With DFT-r2SCAN, we obtain for Ba3ZnTe2O9 in P-3m1 an optical reflectivity R at 450 nm of 10 %, an optical reflectivity R at 550 nm of 11 %, an optical reflectivity R at 633 nm of 10 % and an optical reflectivity R at 650 nm of 12 %.